PBEsol on HSE06 geometries run on diamond cubic Si [Fd-3m], Ga on Si's site next to Zn on Si's site, charge 0, spin 1/2, about Cs symmetry, nucleus: Si with 1 Zn at 2.32 Å and 3 Si at 2.33 to 2.36 Å, 4.06 Å from the atom with the most spin (remark: probably depends on the cell's size; rough, as it's sensitive to the k-mesh; the isotropic part lacks core polarization) finished: Fermi-contact hyperfine coupling a for silicon-29 = 5.92 MHz, anisotropic HF interaction constant b for ²⁹Si (defined by A∥ = a + 2b) = -1.26 MHz